2H-AuAlO2, +1% biaxial strain in the (0001) plane by DFT (PBEsol) (remark: doubtful) => computed band gap 0.70 eV
In3Ga2AlN6 (P3m1) by HSE06@PBE => computed band gap 1.15 eV
zirconium tin sulfide (ZrSn3S8), isolated sheet by DFT (PBEsol) => computed band gap 0.68 eV
ScGe2SbSe5 (P3m1), -1.5% uniaxial strain along [1-100] by hybrid DFT (HSE06) => computed band gap 0.82 eV
BeZnSeTe (P3m1), +0.75% biaxial strain in the (0001) plane by PBE0@PBE => computed band gap 2.74 eV
VWC2 (R-3m), on the lattice of TaWC2 by vdW-DF-C09 => computed band gap 0.00 eV
intermetallic IrRh2 (P-3m1) by DFT (r2SCAN) => computed band gap 0.00 eV
Si2GeO6 (C2), +1.6% biaxial strain in the (001) plane by vdW-DF-C09 => computed band gap 4.37 eV
manganese cobalt nickel phosphide (Mn3CoNi2P3) (Amm2) by DFT (PBEsol) => computed band gap 0.00 eV
tungsten dioxide (R3m) by DFT (LDA) => computed band gap 0.88 eV
titanium orthosilicate (Cmmm) by GW (G0W0 from LDA) => computed band gap 2.88 eV
GeSi3O8 (P2/m), -2.4% uniaxial strain along [100] by PBE+D3(BJ) => computed band gap 4.06 eV
AlGaP2S8 (C2) by DFT (PBEsol) => computed band gap 1.82 eV
SiSn (P3m1) by vdW-DF-cx => computed band gap 0.00 eV
hafnium tin sulfide (HfSnS4) (P-3m1) by GW (G0W0 from PBE) => computed band gap 1.85 eV
Si5GeN8 (Pm), +4.5% biaxial strain in the (001) plane, other dimensions held by HSE06@PBE => computed band gap 4.40 eV
magnesium tin sulfide (MgSnS3) (P1), on the lattice of MgTiS3 by hybrid DFT (HSE06) => computed band gap 1.56 eV
strontium lanthanum gallate (I4mm), +1% biaxial strain in the (110) plane by DFT (PBEsol) => computed band gap 3.26 eV
NaNbO2S (P4/mmm), at 5 GPa by DFT (PBEsol) => computed band gap 0.91 eV
Zr2TiNbC2Si2 (Pmm2), +1.6% biaxial strain in the (010) plane, other dimensions held by DFT (PBEsol) => computed band gap 0.00 eV
RbH (Fm-3m), on the lattice of KH by DFT (PBEsol) => computed band gap 2.50 eV
vacancy-ordered double perovskite potassium hexabromostannate (Fm-3m), on the lattice of K2SeBr6 by DFT (r2SCAN) => computed band gap 1.52 eV
CdZnSnO4 (Imma), -1.5% uniaxial strain along [100] by DFT (LDA) => computed band gap 0.44 eV
K3S2O (P3), -0.8% biaxial strain in the (0001) plane by DFT (PBE) => computed band gap 1.41 eV
HfZrTi2Ge4Si4 (C222) by LAK => computed band gap 0.00 eV
HfZr2TiO8 (P2), +2.25% shear strain between [010] and [001] by DFT (r2SCAN) => computed band gap 3.43 eV
NiAsS3, sheet, on the lattice of NiPS3 by revPBE (remark: doubtful: so small a gap may close between the k-points) => computed band gap 0.09 eV
molybdenum platinum silicide (MoPtSi) (F-43m) by DFT (r2SCAN) => computed band gap 0.00 eV
intermetallic Fe2Co2Ni (I4mm) by revTPSS => computed band gap 0.00 eV
monoclinic cesium dihydrogen phosphate (P2_1/m), +3.38% shear strain between [001] and [010] by DFT (LDA) => computed band gap 5.15 eV
HfTiGe2O8 (I-4), on the lattice of HfZrGe2O8 by DFT (PBE) => computed band gap 2.57 eV
lanthanum yttrium aluminum oxide (LaYAl2O6) (I-42m), -1.5% biaxial strain in the (001) plane, other dimensions held by DFT (PBEsol) => computed band gap 3.54 eV